First-principles data

PBE+D3(BJ) gives an isolated sheet of Sn₃VS₈ (P3̄m1, No. 164) (1 monolayer) (remark: doubtful: the cell's symmetry or starting geometry may have kept it from a lower structure) an E_vac − EF of 6.30 eV.
LDA predicts that ordered Si₀.₅Ge₀.₂₅Sn₀.₂₅ (P6̄m2, No. 187) (remark: doubtful) has a D(E) averaged from about 0.4 eV below to about 0.4 eV above EF of 0.117 states/eV per atom.
HSE06 predicts that a sheet of WS2 has a VBM depth below vacuum of 6.07 eV.
HSE06 predicts that the (110) surface of zinc-blende AlSb (thickness t = 13.2 Å) has a computed energy gap of 1.32 eV. Experimentally, bulk AlSb (sphalerite, F-43m) has a band gap of 1.58 eV (300 K, indirect).
HSEsol gives the (110) surface of zinc-blende InP (thickness t = 10.5 Å) a computed energy gap of 1.72 eV. In experiments on bulk InP (sphalerite, F-43m), the band gap is 1.35 eV (at Γ).
r2SCAN gives the (11-20) surface of VBGe2 (P3m1) (7.2 Å film) a CBM depth below vacuum of 4.67 eV.
PBE predicts that neutral Liᵢ in Sc₂YN₃ (C2/m, No. 12) (24-site supercell) has a maximum host-atom displacement of 0.206 angstrom.
MACE-MPA-0 (machine-learned potential) predicts that IrCoGe2 (P21) has a lowest optical phonon frequency at Γ (imaginary shown as negative) of 72.08 cm-1.
r2SCAN predicts that Ti2Cu12AlNi (Fmm2) has a D(E) averaged from about 0.4 eV below to about 0.4 eV above EF of 0.554 states/eV per atom and a formation energy referenced to the Pmm2 phases of TiCu₆Al and TiCu₆Ni of 1.796 meV atom⁻¹.
PBEsol gives the (110) surface of SnZrS₄ (Imma, No. 74) (thickness t = 7.6 Å) a VBM depth below vacuum of 6.14 eV.
PBE gives V₂CSi (R3̄m, No. 166) a D(E) averaged from about 0.2 eV below to about 0.2 eV above EF of 0.960 states/eV per atom and a ⟨vF⟩ of 2.879 10⁵ m/s.
r2SCAN predicts that neutral V_{Ge} (site 1 of 2) in SnGe₂Si₃N₈ (Pm, No. 6) (28-atom cell, chemical potentials of the pure elements) (remark: doubtful: it includes the strain energy of another functional's geometry) has an E_f of 8.83 eV.
LDA (VWN) predicts that Hf5ZrN6 (P-6m2) has a D(E) averaged from about 0.4 eV below to about 0.4 eV above EF of 0.254 states/eV per atom.
HSE06 gives GaBNAs (Pmn2₁, No. 31) a computed energy gap of 1.10 eV.
LDA gives the (111) surface of Pb₃Y (Pm3̄m, No. 221) (thickness t = 14.1 Å) (remark: doubtful: it includes the strain energy of another functional's geometry) a surface energy σ of 0.58 J/m^2.
rigid-ion Morse (force field) gives the (001) surface of orthorhombic TiCaO₃ (Pnma, No. 62) (thickness t = 10.7 Å) a surface energy σ of 1.67 J/m^2.